DFT-PBEsol gives a sheet of CdHgZn2Cl8 (remark: doubtful: it includes the strain energy of another functional's geometry) an alloy formation energy referenced to the corresponding CdZnCl₄ and HgZnCl₄ sheets of 0.641 meV per atom.